crystal & symmetry & theory & result \\
\hline
monoclinic Be$_2$Ge$_2$As$_3$P & C2, monoclinic & r²SCAN & largest shear thickness coupling k2 0.3 %; largest clamped film e31f 0.18 C/m²; largest harvesting figure 0.3 GPa \\
orthorhombic Sr$_3$Co$_2$O$_5$Cl$_2$ & Imm2, orthorhombic & r2SCAN+U and HSE06 & largest shear thickness coupling k2 3.2 %; largest clamped film e31f 0.62 C/m²; largest harvesting figure 2.6 GPa \\
CaZnNiF6 & P42nm & r2SCAN+U and HSE06 & largest shear thickness coupling k2 0.0 %; largest clamped film e31f 0.02 C/m²; largest harvesting figure 0.01 GPa \\
CuInGeS4 & I-4 & r²SCAN & largest shear thickness coupling k2 2.5 %; largest clamped film e31f 0.34 C/m²; largest harvesting figure 1.3 GPa \\
hexagonal RbPbIO$_6$ & P6$_3$22, hexagonal & r²SCAN & largest shear thickness coupling k2 0.0 %; largest clamped film e31f 0.00 C/m²; largest harvesting figure 0 GPa \\
orthorhombic SrCaHf$_2$O$_6$ & Pmc2$_1$, orthorhombic & r²SCAN & largest shear thickness coupling k2 0.3 %; largest clamped film e31f 0.30 C/m²; largest harvesting figure 0.39 GPa \\
AlTiO3 & P1 & r2SCAN+U and HSE06 & largest shear thickness coupling k2 1.3 %; largest clamped film e31f 0.65 C/m²; largest harvesting figure 3.3 GPa \\
orthorhombic MgHg$_2$Se$_2$S & Cmc2$_1$, orthorhombic & r2SCAN+rVV10 and r2SCAN & largest shear thickness coupling k2 5.6 %; largest clamped film e31f 0.50 C/m²; largest harvesting figure 2.0 GPa \\
orthorhombic Ba$_2$LuInSe$_5$ & Cmc2$_1$, orthorhombic & r2SCAN+rVV10 and r2SCAN & largest shear thickness coupling k2 0.5 %; largest clamped film e31f 0.22 C/m²; largest harvesting figure 0.44 GPa \\
tetragonal PtScTaO$_6$ & P4$_2$nm, tetragonal & r²SCAN & largest shear thickness coupling k2 1.0 %; largest clamped film e31f 0.61 C/m²; largest harvesting figure 2.1 GPa \\
rhombohedral YBiMg$_2$O$_6$ & R3, rhombohedral & r²SCAN & largest shear thickness coupling k2 2.0 %; largest clamped film e31f 0.60 C/m²; largest harvesting figure 3.2 GPa \\
monoclinic Tl$_2$MoO$_4$ & C2, monoclinic & r²SCAN & largest shear thickness coupling k2 2.7 % \\
hexagonal NaGaSiO$_4$ & P6$_3$, hexagonal & r²SCAN & largest shear thickness coupling k2 2.1 %; largest clamped film e31f 0.19 C/m²; largest harvesting figure 0.64 GPa \\
rhombohedral AgBi$_2$SbS$_6$ & R3, rhombohedral & r2SCAN+rVV10 and r2SCAN & largest shear thickness coupling k2 27.0 %; largest clamped film e31f 1.71 C/m²; largest harvesting figure 8.8 GPa \\
CdZnTe2 & R3m & r2SCAN+rVV10 and r2SCAN & largest shear thickness coupling k2 0.0 %; largest clamped film e31f 0.04 C/m²; largest harvesting figure 0 GPa \\
monoclinic Zn$_2$Si$_2$As$_3$P & C2, monoclinic & r²SCAN & largest shear thickness coupling k2 0.2 %; largest clamped film e31f 0.14 C/m²; largest harvesting figure 0.2 GPa \\